V₃C₂N in Immm, No. 71, +1% biaxial strain in the (001) plane; PBEsol+DMFT; largest lasting magnetic moment of any d shell in the paramagnetic regime 0.203 Bohr magnetons; largest instantaneous d-shell moment m_inst 1.749 Bohr magnetons; QP mass enhancement 1.291
Cd2Sn2As2BiSb in C2, at 2 GPa; HSE06; calculated smallest valence-to-conduction band gap at the same k-point 0.186 eV
chromium monogermanide in P2₁3, No. 198, +0.5% biaxial strain in the (001) plane; rev-vdW-DF2+SOC; net spin moment 0.48 Bohr magnetons per atom
ZnMoPt₆ in P4/mmm, No. 123, on the lattice of MgMoPt6; SOGGA; density of electronic states g(E) within roughly 0.2 eV on either side of the Fermi level 0.665 states/eV per atom